low-density non-crystalline InGaZnO₄ (mass density 5.53 g/cm³), Ga atom (bonded to 4 O; 3.42 Å from the defect) at interstitial H (charge +1; as a hydroxyl; nearest metals Zn at 2.3 Å, Zn at 2.4 Å, In at 2.5 Å, Ga at 2.7 Å and Ga at 3.4 Å); LAK on r2SCAN geometries (remark: such values missed their lab check; a learned potential made the glass); ⁷¹Ga QCC (C_Q) -8.4 MHz